Simulation summary

Compound	Space group	Case	Theory	Remark	Result	expt.
freestanding HfO2 membrane with (110) faces and 8 cation layers, derived from the polar oIII polymorph (Pca2_1)	-	polar axis [001], H2O-covered surfaces (5 H2O/36 Å² each)	r2SCAN+rVV10	this method missed its lab check	E_surf (mean of both faces, relative to the crystal and free H2O at 0 K) -1.0 J/m2; integral adsorption energy per H2O, starting from the uncovered film (negative for exothermic uptake) -1.378 eV	-
freestanding Hf0.5Zr0.5O2 membrane with (101) faces and 8 cation layers, derived from the polar oIII polymorph (Pca2_1)	-	1 × (F⁻ adsorbate on the positive side, substitutional F at an O site on the negative side) per 37 Å² cell, Hf and Zr occupying alternate planes, polar along c	LDA on r2SCAN+rVV10 geometries	not checked against measurements	E_surf (mean of both faces, relative to the crystal and free HF and H2O at 0 K) 1.2 J/m2; excess energy over the bulk monoclinic (P21/c) polymorph and free HF and H2O molecules at 0 K 388.8 meV per cation; polymorph energy of the bulk from which the slab was cut, measured from the monoclinic (P21/c) bulk 43.3 meV per cation; reaction energy ΔEr of the bare film with HF, releasing H2O, per pair of charges placed on the faces (negative if exothermic) -3.916 eV; difference in vacuum energy level, positively poled face minus negatively poled face -0.49 eV	-
freestanding ZrO2 membrane with (111) faces and 5 cation layers, derived from the polar oIII polymorph (Pca2_1)	-	polarization along the c axis, (1×2) surface cell, 1 O²⁻ added to the positive side and 1 removed from the negative side per 92 Å²	one-shot HSE06 on r2SCAN+rVV10 orbitals and geometries	not checked against measurements	E_surf (mean of both faces) 1.2 J/m2; total energy relative to the bulk m-phase (P21/c) 401.7 meV per cation; polymorph energy of the bulk from which the slab was cut, measured from the monoclinic (P21/c) bulk 62.4 meV per cation; reaction energy per pair of charges placed on the surfaces, relative to the clean slab (negative if favourable) -0.654 eV; ionization energy shift with respect to the bare film (referenced to the bulk band edge, average of both faces) -0.21 eV	-
RhSi	Pnma, orthorhombic	(102) slab, outer planes as cut: Si/Rh/Rh/Si at depths of 0.0/0.6/1.1/1.7 Å, axes: 5.6 × 3.1 × 6.4 Å	optB88-vdW//rev-vdW-DF2	not checked against measurements	E_surf 2.5 J/m2	-
NbAl3	I4/mmm, tetragonal	(101) slab, outer planes as cut: Nb/Al/Al/Al at depths of 0.0/0.9/1.8/2.6 Å, axes: 3.8 × 3.8 × 8.6 Å	RPBE//rev-vdW-DF2	not checked against measurements	E_surf (at mid-range chemical potentials) 3.0 J/m2	-
TiSi2	Fddd, orthorhombic	(010) slab, outer planes as cut: Ti/Si/Si/Ti at depths of 0.0/0.7/1.4/2.1 Å, axes: 4.8 × 8.3 × 8.5 Å	rev-vdW-DF2	not checked against measurements	E_surf (at mid-range chemical potentials) 2.7 J/m2; E_surf (Si-poor limit) 2.7 J/m2; E_surf (Si-rich limit) 2.7 J/m2	-
a free-standing (100) film of 6 cation layers cut from brookite (Pbca) TiO2	-	indexed on a 9.2 × 5.4 × 5.1 Å cell, at +2% biaxial strain, bare	one-shot HSE06 on r2SCAN+rVV10 orbitals and geometries	not checked against measurements	E_surf (mean of both faces, relative to the equally strained crystal) 0.8 J/m2	-
CoSi2	-	(132) surface, fluorite structure, unreconstructed, terrace ending in a whole Si-Co-Si layer, vicinal to (111), lowest-energy edge termination in PBEsol at midway chemical potentials, whose least coordinated atom is Si with 5 neighbours, with 1 more Si atom per period than the crystal and its terraces would have	RPBE on rescaled PBEsol geometries	not checked against measurements	E_surf (chemical potentials midway between the pure elements' limits) 1.6 J/m2	-
Co	P6_3/mmc, hexagonal	(01-14) slab, unreconstructed (0001) vicinal	DFT-PBEsol	not checked against measurements	E_surf 2.9 J/m2	Co (phase not stated): mean surface energy 2.282 J/m² (high temperature, printed temperature unit doubtful)
ZrSi2	Cmcm	(130) surface, outer planes as cut: Zr/Si/Si/Zr at depths of 0.0/0.1/1.0/1.1 Å, axes: 3.7 × 14.8 × 3.7 Å	r2SCAN+rVV10//rev-vdW-DF2	not checked against measurements	E_surf (at mid-range chemical potentials) 2.1 J/m2	-
NiSi	Pnma, orthorhombic	(201) slab, outer planes as cut: Ni/Si/Ni/Ni at depths of 0.0/0.2/0.3/1.1 Å, axes: 5.2 × 3.4 × 5.6 Å	optB88-vdW//rev-vdW-DF2	not checked against measurements	E_surf (at mid-range chemical potentials) 2.4 J/m2	-
(11-20) slab in vacuum with 10 cation layers cleaved from bulk wurtzite AlN (space group P6_3mc)	-	1 HCl adsorbed on each surface per 27 Å² cell	LDA on r2SCAN+rVV10 geometries	not checked against measurements	E_surf (mean of both faces, relative to the crystal and free HCl at 0 K) 0.8 J/m2; relative energy (bulk P63mc wurtzite plus free HCl at 0 K set to zero) 131.3 meV per cation; integral adsorption energy per HCl, starting from the uncovered film (negative for exothermic uptake) -2.987 eV	-
(100)-oriented freestanding β-Ga2O3 (C2/m) film 6 cation layers thick	-	indices based on a 12.2 × 3.0 × 5.8 Å unit cell, 2×1 supercell, coverage of 4 HF per 35 Å² on each side	PBEsol on r2SCAN+rVV10 geometries	not checked against measurements	E_surf (mean of both faces, relative to the crystal and free HF at 0 K) -0.8 J/m2; energy relative to the bulk β (C2/m) phase and free HF at 0 K -155.0 meV per cation; integral adsorption energy per HF, starting from the uncovered film (negative for exothermic uptake) -0.790 eV	-
Ni2Si	Pnma	(111) surface, outer planes as cut: Si/Ni/Ni/Ni at depths of 0.0/0.6/0.7/0.9 Å, axes: 5.0 × 3.7 × 7.0 Å	rev-vdW-DF2	not checked against measurements	E_surf (at mid-range chemical potentials) 2.5 J/m2; E_surf (Si-poor limit) 2.5 J/m2; E_surf (Si-rich limit) 2.6 J/m2	-